Simulation summary

With rev-vdW-DF2, we obtain for the reaction Mo(CH2CHCH2)4(g) + (CH3)2NNH2(g) → Mo(s) + 11/3 CH3CHCH2(g) + CH3NCH2(g) + HCN(g) (remark: this method missed its lab check, putting depositions too far uphill) a reaction energy without zero-point or thermal corrections of -0.12 eV, a free energy change of the reaction at 200 °C, 1 bar of each gas of -3.89 eV, a free energy change of the reaction at 300 °C, 1 bar of each gas of -4.61 eV and a free energy change of the reaction at 400 °C, 1 bar of each gas of -5.32 eV.
Calculations on the reaction Ru(cymene)(tmm)(g) + 4 H2(g) → Ru(s) + 7 C2H4(g) (cymene: p-cymene, tmm: trimethylenemethane) with rev-vdW-DF2 (remark: this method missed its lab check, putting depositions too far uphill) yield a reaction energy without zero-point or thermal corrections of 2.11 eV, a free energy change of the reaction at 200 °C, 1 bar of each gas of 0.06 eV, a free energy change of the reaction at 300 °C, 1 bar of each gas of -0.42 eV and a free energy change of the reaction at 400 °C, 1 bar of each gas of -0.89 eV.
Calculations on the reaction 23 Mo(s) + Mo(N(CH3)2)4(g) → 8 Mo2C(s) + 4 Mo2N(s) + 12 H2(g) with RPBE//rev-vdW-DF2 (remark: this method missed its lab check, putting depositions too far uphill) yield a reaction energy without zero-point or thermal corrections of -2.38 eV, a free energy change of the reaction at 200 °C, 1 bar of each gas of -11.24 eV, a free energy change of the reaction at 300 °C, 1 bar of each gas of -12.49 eV and a free energy change of the reaction at 400 °C, 1 bar of each gas of -13.79 eV.
Calculations on the reaction 3 Al(CH3CH(CH2)CH3)3(g) + Ti(N(CH3)2)4(g) → Al3Ti(s) + 9 CH3C(CH2)CH3(g) + 4 CH3NCH2(g) + 13/2 H2(g) with rev-vdW-DF2 (remark: this method missed its lab check, putting depositions too far uphill) yield a reaction energy without zero-point or thermal corrections of 11.24 eV, a free energy change of the reaction at 200 °C, 1 bar of each gas of -1.39 eV, a free energy change of the reaction at 300 °C, 1 bar of each gas of -3.61 eV and a free energy change of the reaction at 400 °C, 1 bar of each gas of -5.84 eV.
Calculations on the reaction Ir(C2H4)2(acac)(g) + 5/2 H2(g) → Ir(s) + 2 C2H4(g) + 2 CO(g) + 3 CH4(g) (acac: acetylacetonate) with r2SCAN+rVV10//rev-vdW-DF2 (remark: this method missed its lab check, putting depositions too far uphill) yield a reaction energy without zero-point or thermal corrections of -0.25 eV, a free energy change of the reaction at 200 °C, 1 bar of each gas of -3.02 eV, a free energy change of the reaction at 300 °C, 1 bar of each gas of -3.60 eV and a free energy change of the reaction at 400 °C, 1 bar of each gas of -4.17 eV.
With rev-vdW-DF2, we obtain for the reaction WOCl4(g) + 5 SiH2I2(g) → WSi2(s) + 2 SiCl2(g) + SiO(g) + 10 HI(g) (remark: this method missed its lab check, putting depositions too far uphill) a reaction energy without zero-point or thermal corrections of 7.56 eV, a free energy change of the reaction at 200 °C, 1 bar of each gas of 2.67 eV, a free energy change of the reaction at 300 °C, 1 bar of each gas of 1.77 eV and a free energy change of the reaction at 400 °C, 1 bar of each gas of 0.86 eV.
With optB88-vdW//rev-vdW-DF2, we obtain for the reaction 1/2 [RhCl(PF3)2]2(g) + 1/4 CH3OH(g) → Rh(s) + 2 PF3(g) + 1/4 CO(g) + HCl(g) (remark: this method missed its lab check, putting depositions too far uphill) a reaction energy without zero-point or thermal corrections of 1.50 eV, a free energy change of the reaction at 200 °C, 1 bar of each gas of -0.59 eV, a free energy change of the reaction at 300 °C, 1 bar of each gas of -0.97 eV and a free energy change of the reaction at 400 °C, 1 bar of each gas of -1.34 eV.
Calculations on the reaction Ni(iPr-amd)2(g) + 2 SiH4(g) → NiSi2(s) + 2 CH3CH(CH3)NC(CH3)NC(CH3)CH3(g) + 5 H2(g) (iPr-amd: N,N'-diisopropylacetamidinate) with rev-vdW-DF2 (remark: this method missed its lab check, putting depositions too far uphill) yield a reaction energy without zero-point or thermal corrections of -0.64 eV, a free energy change of the reaction at 200 °C, 1 bar of each gas of -3.70 eV, a free energy change of the reaction at 300 °C, 1 bar of each gas of -4.25 eV and a free energy change of the reaction at 400 °C, 1 bar of each gas of -4.80 eV.
Calculations on the net deposition reaction TiCl₄ (g) + 4 SiH₃CH₃ (g) -> TiSi₂ (s) + 2 SiCl₂ (g) + 4 H₂ (g) + 4 CH₄ (g) with optB88-vdW//rev-vdW-DF2 (remark: this method missed its lab check, putting depositions too far uphill) yield a reaction energy without zero-point or thermal corrections of 1.90 eV, a free energy change of the reaction at 200 °C, 1 bar of each gas of -0.80 eV, a free energy change of the reaction at 300 °C, 1 bar of each gas of -1.34 eV and a free energy change of the reaction at 400 °C, 1 bar of each gas of -1.90 eV.
With optB88-vdW//rev-vdW-DF2, we obtain for the reaction Ti(N(CH3)2)4(g) + Al(CH3)3(g) → TiAl(s) + 4 HCN(g) + 1/2 H2(g) + 7 CH4(g) (remark: this method missed its lab check, putting depositions too far uphill) a reaction energy without zero-point or thermal corrections of 4.27 eV, a free energy change of the reaction at 200 °C, 1 bar of each gas of -2.49 eV, a free energy change of the reaction at 300 °C, 1 bar of each gas of -3.74 eV and a free energy change of the reaction at 400 °C, 1 bar of each gas of -4.98 eV.
With rev-vdW-DF2, we obtain for the reaction 3 Mo(CO)6(g) + SiH4(g) → Mo3Si(s) + 18 CO(g) + 2 H2(g) (remark: this method missed its lab check, putting depositions too far uphill) a reaction energy without zero-point or thermal corrections of 13.79 eV, a free energy change of the reaction at 200 °C, 1 bar of each gas of 2.02 eV, a free energy change of the reaction at 300 °C, 1 bar of each gas of -0.21 eV and a free energy change of the reaction at 400 °C, 1 bar of each gas of -2.42 eV.
Calculations on the reaction Rh(acac)3(g) + 5 AlH(CH3)2(g) → RhAl(s) + 4 AlH2(CH3)(g) + 3 CH2CCHCCH(g) + 3 HCHO(g) + 3 CO(g) + 9 H2(g) (acac: acetylacetonate) with RPBE//rev-vdW-DF2 (remark: this method missed its lab check, putting depositions too far uphill) yield a reaction energy without zero-point or thermal corrections of 19.54 eV, a free energy change of the reaction at 200 °C, 1 bar of each gas of 5.95 eV, a free energy change of the reaction at 300 °C, 1 bar of each gas of 3.69 eV and a free energy change of the reaction at 400 °C, 1 bar of each gas of 1.43 eV.
Calculations on the reaction 3 Rh(CH2CHCH2)(CO)2(g) + 4 SiH3CH3(g) → Rh3Si4(s) + 13/3 CH3CHCH2(g) + 6 CO(g) + 13/2 H2(g) with optB88-vdW//rev-vdW-DF2 (remark: this method missed its lab check, putting depositions too far uphill) yield a reaction energy without zero-point or thermal corrections of -0.39 eV, a free energy change of the reaction at 200 °C, 1 bar of each gas of -6.65 eV, a free energy change of the reaction at 300 °C, 1 bar of each gas of -7.83 eV and a free energy change of the reaction at 400 °C, 1 bar of each gas of -9.01 eV.
With rev-vdW-DF2, we obtain for the reaction 1/2 [CoCl2]2(g) + 3 SiH3N(CH3)2(g) → CoSi2(s) + 3 CH3NCH2(g) + SiCl2(g) + 6 H2(g) (remark: this method missed its lab check, putting depositions too far uphill) a reaction energy without zero-point or thermal corrections of 1.74 eV, a free energy change of the reaction at 200 °C, 1 bar of each gas of -2.68 eV, a free energy change of the reaction at 300 °C, 1 bar of each gas of -3.44 eV and a free energy change of the reaction at 400 °C, 1 bar of each gas of -4.22 eV.
With r2SCAN+rVV10//rev-vdW-DF2, we obtain for the reaction Ru(Me-amd)2(CO)2(g) + SiCl4(g) → RuSi(s) + 2 CH3NCCH2(g) + 1/4 C2H4(g) + 3/2 HCN(g) + 2 CO(g) + 4 HCl(g) + 1/2 NH3(g) (Me-amd: N,N'-dimethylacetamidinate) (remark: this method missed its lab check, putting depositions too far uphill) a reaction energy without zero-point or thermal corrections of 10.46 eV, a free energy change of the reaction at 200 °C, 1 bar of each gas of 3.67 eV, a free energy change of the reaction at 300 °C, 1 bar of each gas of 2.44 eV and a free energy change of the reaction at 400 °C, 1 bar of each gas of 1.21 eV.
With r2SCAN+rVV10//rev-vdW-DF2, we obtain for the reaction 1.321 NbSi2(s) + NbBr5(g) → 0.4643 Nb5Si3(s) + 5/4 SiBr4(g) (remark: this method missed its lab check, putting depositions too far uphill) a reaction energy without zero-point or thermal corrections of -0.36 eV, a free energy change of the reaction at 200 °C, 1 bar of each gas of -0.48 eV, a free energy change of the reaction at 300 °C, 1 bar of each gas of -0.50 eV and a free energy change of the reaction at 400 °C, 1 bar of each gas of -0.52 eV.